PET-MAD-S 1.6 (machine-learned potential) predicts that tetragonal CsRbTeCl4Br2 (I-4m2) has a ΔH_mix relative to Cs2TeCl4Br2 (I4/mmm) and Rb2TeCl4Br2 (I4/mmm) of 1.333 meV per atom.